a (10-10)-oriented HfZr2CN2 surface [P-3m1, trigonal] (slab thickness = 5.6 Å) was studied in GGA-PBEsol, where its work function equals 3.6 eV.
Within PET-MAD-S 1.6 (machine-learned potential), neutral antisite Ge on the Si sublattice (Ge_Si) (site 4 of 7) in ordered Ge0.3Si0.7 [Cm, monoclinic] (Si-rich environment, 30 atoms per supercell) is found to have a ΔEf of 0.0 eV.
Within PET-OMAD-S (machine-learned potential), a (10-10)-oriented TaN surface [P6_3/mmc, hexagonal] (slab thickness = 10.1 Å) is found to have an E_surf of 2.0 J/m2.
a (11-20)-oriented AlBN2 surface [R3m, rhombohedral] (slab thickness = 5.7 Å) was studied in PET-MAD-S 1.6 (machine-learned potential) (remark: doubtful: the cells may differ in a second way, such as a distortion that only some of them made, so their differences needn't come from the stated change), where its E_surf equals 0.8 J/m2.
Within PW91, a (010)-oriented ordered Hf0.5Zr0.5N surface [C2/m, monoclinic] (slab thickness = 4.8 Å) is found to have a work function of 3.0 eV.
Within r2SCAN+D3(BJ)-ATM, a (11-20)-oriented KSrCO3F surface [P-6m2, hexagonal] (slab thickness = 10.5 Å) is found to have a CBM depth below vacuum of 1.4 eV.
Within rev-vdW-DF2, a two-dimensional crystal of TaS2 is found to have a work function of 5.3 eV.
In experiments on Nb2O5 (phase not stated), the electron affinity is 4.25 eV. Within RPBE, the (100) surface of R-Nb2O5 [C2/m] (12.9 Å film) is found to have a CBM depth below vacuum of 4.2 eV.
Within GGA-PBE, the (110) surface of MnFeB8 [P2/m] (5.0 Å film) is found to have a net magnetic moment μ of 0.1 μB per atom.
Within GGA-PBE, a (010)-oriented PtPdSi2 surface [Pmn2_1, orthorhombic] (slab thickness = 16.7 Å) is found to have a DOS within ~0.2 eV of EF of 0.383 states/eV per atom.
A Sb-on-Si substitution (Sb_Si) (site 2 of 2) in ordered Si0.5Ge0.5 [P6_3mc, hexagonal] (1 of 16 replaced) was studied in GGA-PBEsol, where its energy of substitution equals 0.8 eV.
Within GGA-PBE, Zr10Al6O [P-31m, trigonal] is found to have a unit-cell edge length a of 8.308 angstrom and a lattice parameter c of 5.513 angstrom.
The (11-20) surface of GaAl3N4 [R-3m] (5.8 Å film) was studied in GGA-PBE, where its average nearest-neighbor distance ⟨dNN⟩ equals 1.919 angstrom, its slab thickness d between the centres of the outermost atoms equals 4.346 angstrom and its minimum interatomic distance equals 1.897 angstrom.
ordered CdTe0.5Se0.5 [P-4m2, tetragonal] was studied in GGA-PBE, where its cell volume per atom equals 33 Å³ per atom.
The (110) surface of B2 CoFe [Pm-3m] (7.9 Å film) was studied in GGA-PBEsol, where its net magnetic moment μ equals 2.2 μB per atom.
Within HSEsol, a neutral missing Ga atom (Va_Ga) in GaVTe4 [P2/m, monoclinic] (calculated in a cell of 24 atoms) is found to have a total spin magnetic moment of the cell of 0.002 Bohr magnetons and a maximum atom-resolved spin moment of 1.771 Bohr magnetons.
The (010) surface of orthorhombic PtSi [Pnma] (7.3 Å film) was studied in WC, where its DOS within ~0.2 eV of EF equals 0.398 states/eV per atom.
Within SevenNet-0+D3(BJ) (machine-learned potential), a two-dimensional crystal of ordered In0.75Ga0.25Se [Pm, monoclinic] (2 layers thick) is found to have a cleavage energy of 0.3 J/m2.
The (010) surface of VSn2 [Fddd] (7.1 Å film) was studied in r2SCAN meta-GGA, where its work function equals 4.2 eV.
Within rigid-ion Morse (force field), a (001)-oriented orthorhombic perovskite ScAlO3 surface (slab thickness = 4.9 Å) is found to have an E_surf of 2.1 J/m2.
Within rVV10, a neutral Zr vacancy (site 1 of 4) in Zr4S2Se3Te3 [P3m1] (48-atom cell, from the pure elements) is found to have a ΔEf of 4.0 eV.
A two-dimensional crystal of ordered In0.5Ga0.5Te was studied in GGA-PBEsol (remark: doubtful), where its ionization potential equals 5.4 eV.
The (100) surface of bct Sn [I4/mmm] (10.9 Å film) was studied in GGA-PBE (remark: doubtful), where its DOS within ~0.2 eV of EF equals 0.508 states/eV per atom.
Experimentally, Pd (fcc, Fm-3m) has a mean surface energy of 2.1 J/m². Within PET-OMAD-S (machine-learned potential), a (001)-oriented Pd surface [Fm-3m, cubic] (slab thickness = 9.7 Å) is found to have an E_surf of 1.8 J/m2.